4H-SiC in P6₃mc, no. 186, interstitial cobalt, 4H polytype, charge +1, spin 1, about C3v symmetry, nucleus: C with 4 Si at 1.89 to 1.95 Å and 1 Co at 2.29 Å, 2.29 Å from the atom with the most spin, mean of 3 alike; HSE; ¹³C hyperfine A-tensor eigenvalue closest to zero: 17.7 MHz; ¹³C hyperfine principal value A_2 (intermediate in magnitude): 17.8 MHz; principal ¹³C hyperfine coupling constant of largest magnitude: 27.2 MHz; core polarisation term of the ¹³C isotropic HFCC: -1.64 MHz